Simulation summary

lithium palladium fluoride (LiPdF2) (space group R-3m, No. 166), compare: mixture by RPBE against the same mixture -> RPBE energy relative to the mixture of competing phases -6 meV/atom
zirconium copper antimonide (Zr2CuSb3) (space group P-4m2, No. 115), compare: mixture by RPBE against the same mixture -> RPBE energy relative to the mixture of competing phases 49 meV/atom
chromium boride (Cr5B3) (space group I4/mcm, No. 140), compare: mixture by RPBE against the same mixture -> RPBE energy relative to the mixture of competing phases -17 meV/atom
YGeI (space group P-3m1, No. 164), compare: mixture by RPBE against the same mixture -> RPBE energy relative to the mixture of competing phases 70 meV/atom
V3CAs (space group Cmcm, No. 63), compare: mixture by RPBE against the same mixture -> RPBE energy relative to the mixture of competing phases -12 meV/atom
SrGeS2 (space group P2_1/m, No. 11), compare: mixture by RPBE against the same mixture -> RPBE energy relative to the mixture of competing phases -8 meV/atom
Be2CuBS4 (space group I-4, No. 82), compare: mixture by RPBE against the same mixture -> RPBE energy relative to the mixture of competing phases 39 meV/atom
terbium magnesium nickel hydride (TbMgNiH4) (space group P2_13, No. 198), compare: mixture by RPBE against the same mixture -> RPBE energy relative to the mixture of competing phases 103 meV/atom
KV3Sb5 (space group P6/mmm), compare: mixture by RPBE against the same mixture -> RPBE energy relative to the mixture of competing phases -70 meV/atom
intermetallic SrZn4Al (space group Cmmm, No. 65), compare: mixture by RPBE against the same mixture -> RPBE energy relative to the mixture of competing phases 17 meV/atom
BaAgH (space group Cmcm), compare: mixture by RPBE against the same mixture -> RPBE energy relative to the mixture of competing phases 61 meV/atom
actinium nickel antimonide (AcNiSb) (space group P6_3/mmc, No. 194), compare: mixture by RPBE against the same mixture -> RPBE energy relative to the mixture of competing phases 19 meV/atom
Ca3GaN (space group Pm-3m), compare: mixture by RPBE against the same mixture -> RPBE energy relative to the mixture of competing phases 38 meV/atom
HfGeSi (space group Cmcm, No. 63), compare: mixture by RPBE against the same mixture -> RPBE energy relative to the mixture of competing phases 45 meV/atom
NaCoC2O6 (space group R-3, No. 148), compare: mixture by RPBE against the same mixture -> RPBE energy relative to the mixture of competing phases 62 meV/atom
tantalum vanadium hydride (TaVH3) (space group P4/nmm, No. 129), compare: mixture by RPBE against the same mixture -> RPBE energy relative to the mixture of competing phases 8 meV/atom